Calculated properties

Sc6Rh5Pt [#65] by r²SCAN => elastic modulus c11 219 GPa, elastic modulus c12 103 GPa, elastic modulus c13 128 GPa, elastic modulus c22 220 GPa, elastic modulus c23 127 GPa, elastic modulus c33 199 GPa
CuNbO3F [#2] by r²SCAN => elastic modulus c44 36.2 GPa, elastic modulus c55 37.3 GPa, elastic modulus c66 59.3 GPa, elastic modulus c14 2.9 GPa, elastic modulus c15 9.3 GPa, elastic modulus c16 -31.8 GPa
MgMnRh4Ga2 [#123] by r²SCAN => elastic modulus c11 320 GPa, elastic modulus c12 101 GPa, elastic modulus c13 138 GPa, elastic modulus c33 279 GPa, elastic modulus c44 111 GPa, elastic modulus c66 72.1 GPa
Sr2CuO2I2 [#139] by r²SCAN+rVV10 => elastic modulus c11 117 GPa, elastic modulus c12 43.0 GPa, elastic modulus c13 15.3 GPa, elastic modulus c33 30.4 GPa, elastic modulus c44 14.6 GPa, elastic modulus c66 53.3 GPa
Y3Ni4Al2 [#12] by r²SCAN => elastic modulus c44 60.2 GPa, elastic modulus c55 34.7 GPa, elastic modulus c66 29.8 GPa, elastic modulus c15 -4.8 GPa, elastic modulus c25 -1.6 GPa, elastic modulus c35 12.0 GPa
Sc2TiCu [#123] by r²SCAN => elastic modulus c11 122 GPa, elastic modulus c12 36.2 GPa, elastic modulus c13 69.3 GPa, elastic modulus c33 91.1 GPa, elastic modulus c44 45.1 GPa, elastic modulus c66 34.9 GPa
La3ZnIn2 [#123] by r²SCAN => elastic modulus c11 68.4 GPa, elastic modulus c12 36.6 GPa, elastic modulus c13 41.9 GPa, elastic modulus c33 66.2 GPa, elastic modulus c44 38.9 GPa, elastic modulus c66 34.1 GPa
La8YIn2 [#71] by r²SCAN => elastic modulus c11 46.4 GPa, elastic modulus c12 30.5 GPa, elastic modulus c13 24.9 GPa, elastic modulus c22 46.2 GPa, elastic modulus c23 32.6 GPa, elastic modulus c33 34.1 GPa
Zn2ScAsO6 [#15] by r²SCAN => elastic modulus c11 214 GPa, elastic modulus c12 97.8 GPa, elastic modulus c13 111 GPa, elastic modulus c22 288 GPa, elastic modulus c23 131 GPa, elastic modulus c33 331 GPa
BaPdIn [#198] by r²SCAN => elastic modulus c11 50.3 GPa, elastic modulus c12 35.4 GPa, elastic modulus c44 7.1 GPa
AgCoAsO4 [#82] by r²SCAN+U => elastic modulus c11 97.3 GPa, elastic modulus c12 65.4 GPa, elastic modulus c13 62.8 GPa, elastic modulus c33 61.3 GPa, elastic modulus c44 14.0 GPa, elastic modulus c66 17.4 GPa
C6H10N3O6PZn [P-1] by r²SCAN+rVV10 => elastic modulus c24 3.2 GPa, elastic modulus c25 -0.4 GPa, elastic modulus c26 -11.0 GPa, elastic modulus c34 2.5 GPa, elastic modulus c35 1.5 GPa, elastic modulus c36 0.2 GPa
C5H4AgF3N2O3S [C2/c] by r²SCAN+rVV10 => elastic modulus c46 1.0 GPa
CuInW2O8 [#15] by r²SCAN => elastic modulus c44 65.7 GPa, elastic modulus c55 60.7 GPa, elastic modulus c66 35.4 GPa, elastic modulus c15 9.2 GPa, elastic modulus c25 2.7 GPa, elastic modulus c35 12.4 GPa
TlLuTe2 [R-3m] by r²SCAN+rVV10 => elastic modulus c11 68.3 GPa, elastic modulus c12 17.9 GPa, elastic modulus c13 25.9 GPa, elastic modulus c33 62.2 GPa, elastic modulus c44 30.4 GPa, elastic modulus c14 13.0 GPa
Fe9Ga7O24 [P1] by r²SCAN+U => elastic modulus c44 77.8 GPa, elastic modulus c55 58.4 GPa, elastic modulus c66 91.1 GPa, elastic modulus c14 -1.8 GPa, elastic modulus c15 1.6 GPa, elastic modulus c16 -2.2 GPa
La2CuZn3Ge4 [#115] by r²SCAN => elastic modulus c11 130 GPa, elastic modulus c12 61.6 GPa, elastic modulus c13 58.8 GPa, elastic modulus c33 146 GPa, elastic modulus c44 55.4 GPa, elastic modulus c66 37.2 GPa
LiRh2Si2 [P4/mbm] by r²SCAN => elastic modulus c11 260 GPa, elastic modulus c12 148 GPa, elastic modulus c13 102 GPa, elastic modulus c33 410 GPa, elastic modulus c44 65.8 GPa, elastic modulus c66 75.2 GPa
Sc3Ru2Si4 [#12] by r²SCAN => elastic modulus c46 0.7 GPa
C28H24CoN4O10 [#2] by r²SCAN+rVV10 => elastic modulus c11 26.7 GPa, elastic modulus c12 11.1 GPa, elastic modulus c13 27.0 GPa, elastic modulus c22 27.7 GPa, elastic modulus c23 18.2 GPa, elastic modulus c33 72.3 GPa
Fe7Co4Ga [#2] by r²SCAN => elastic modulus c44 69.4 GPa, elastic modulus c55 126 GPa, elastic modulus c66 101 GPa, elastic modulus c14 -2.1 GPa, elastic modulus c15 -1.3 GPa, elastic modulus c16 -46.5 GPa
Ba4IrAg [#15] by r²SCAN => elastic modulus c44 1.5 GPa, elastic modulus c55 13.8 GPa, elastic modulus c66 7.3 GPa, elastic modulus c15 -1.4 GPa, elastic modulus c25 -2.2 GPa, elastic modulus c35 -3.7 GPa
ZnCr3(SO4)6 [#146] by r²SCAN+U => elastic modulus c15 0.0 GPa
La3IrAu [#63] by r²SCAN (remark: elastically unstable) => elastic modulus c44 -4.6 GPa, elastic modulus c55 10.0 GPa, elastic modulus c66 25.9 GPa
CaZrWO6 [#163] by r²SCAN => elastic modulus c11 264 GPa, elastic modulus c12 135 GPa, elastic modulus c13 58.7 GPa, elastic modulus c33 104 GPa, elastic modulus c44 45.3 GPa, elastic modulus c15 11.7 GPa
titanium monoboride [#62] by r²SCAN => elastic modulus c44 207 GPa, elastic modulus c55 189 GPa, elastic modulus c66 234 GPa
Zn4Al3 [P-1] by r²SCAN => elastic modulus c45 -2.0 GPa, elastic modulus c46 -0.6 GPa, elastic modulus c56 0.1 GPa
C6H16F2N2O6SU [P-1] by r²SCAN+rVV10 => elastic modulus c11 43.0 GPa, elastic modulus c12 20.3 GPa, elastic modulus c13 21.0 GPa, elastic modulus c22 65.0 GPa, elastic modulus c23 17.3 GPa, elastic modulus c33 46.6 GPa
NiPt2Sn4 [#12] by r²SCAN => elastic modulus c11 208 GPa, elastic modulus c12 65.8 GPa, elastic modulus c13 65.4 GPa, elastic modulus c22 109 GPa, elastic modulus c23 90.9 GPa, elastic modulus c33 137 GPa
barium platinate [#12] by r²SCAN => elastic modulus c11 116 GPa, elastic modulus c12 46.2 GPa, elastic modulus c13 53.9 GPa, elastic modulus c22 135 GPa, elastic modulus c23 47.9 GPa, elastic modulus c33 265 GPa
Sc2AgAu [#123] by r²SCAN => elastic modulus c11 164 GPa, elastic modulus c12 58.9 GPa, elastic modulus c13 86.6 GPa, elastic modulus c33 136 GPa, elastic modulus c44 53.5 GPa, elastic modulus c66 24.8 GPa
Nb2Au3 [#139] by r²SCAN => elastic modulus c11 243 GPa, elastic modulus c12 138 GPa, elastic modulus c13 149 GPa, elastic modulus c33 254 GPa, elastic modulus c44 76.9 GPa, elastic modulus c66 40.0 GPa